[r2SCAN meta-GGA] tetragonal Li4TiS4 (I-42m): theoretical band gap = 2.76 eV
[BEEF-vdW] monoclinic CuNiGe3O8 (Cm), -1.5% biaxial strain in the (100) plane: volume = 10.6 A^3/atom
[r2SCAN+D3(BJ)] tetragonal Ga4GeSb2Te (I-42m): volume = 27.3 A^3/atom
[r2SCAN meta-GGA] orthorhombic MoRh2 (Cmcm): cell parameter a = 2.742 Å, length of lattice vector b = 14.21 Å, lattice constant c = 4.364 Å, density ρ = 11.79 g cm⁻³, average distance from each atom to its closest neighbor = 2.692 Å